DFT results

Formula; Case; Method; Ionization potential [eV]
silver(I) bromide (AgBr); thin (110)-oriented layer, roughly 14 Å in thickness, outermost Ag sites occupied by Rb; DFT-PBEsol; 1.97